oxygen vacancy near the a-La2O3/a-SiO2 interface, 4.9 Å into the amorphous La2O3 from interface 1, at a site bonded to 4 La
functional: hybrid DFT (HSE06)
remark: one site in one model; the carrier is trapped on other atoms nearby; this method missed its lab check
isotropic hyperfine coupling constant A_iso of the 139La nucleus with the most spin density, charge state -1: 148.4 MHz